| Compound | Functional | Remark | E<sub>ads</sub> (vs. isolated atom, negative = bound) [eV] |
|---|---|---|---|
| a single Cu adatom on Mo(110) with Zn in a quarter of its top layer | r2SCAN+rVV10 | this method missed its lab check on metal adatoms; the added element's arrangement is assumed | -3.660 |
| Cu adatom on Cu(100) | DFT-PBEsol | the same calculation in r2SCAN+rVV10 missed its lab check on metal adatoms | -3.362 |
| lone Ru adatom on an Au-doped Ru(0001) surface (1/4 of top-layer sites substituted) | r2SCAN+rVV10 | this method missed its lab check on metal adatoms; the slab's magnetism may be an artefact; the added element's arrangement is assumed | -5.420 |
| Pd adatom on Ta(110) | DFT-PBEsol | the same calculation in r2SCAN+rVV10 missed its lab check on metal adatoms | -5.400 |
| a single Ru adatom on W(110) with Sn in a quarter of its top layer | DFT-PBEsol | the same calculation in r2SCAN+rVV10 missed its lab check on metal adatoms; the added element's arrangement is assumed | -6.671 |
| single Mo adatom on Co(0001) with 0.25 ML Ir substituted into the top layer | r2SCAN+rVV10 | this method missed its lab check on metal adatoms; functionals disagree on its spin; the added element's arrangement is assumed | -3.577 |
| Rh adatom on Ir(111) | RPBE | the same calculation in r2SCAN+rVV10 missed its lab check on metal adatoms | -3.975 |
| Si adatom on Al(111) | r2SCAN+rVV10 | not checked against measurements | -4.110 |